Calculations on a (101)-oriented surface of tetragonal In2SnTe (I-42d, No. 122) (terminated by half a layer of In over Te) with r2SCAN+rVV10 yield a height of occupied surface states above the valence-band maximum (VBM) of 0.11 eV and a mean of the two principal surface stresses (tension positive) of 1.0 N/m.
With r2SCAN, we obtain for the (100) surface of Sc6In2O (Fm-3m) (ending in Sc4O over Sc2In2) an E_vac − E_F of 3.32 eV.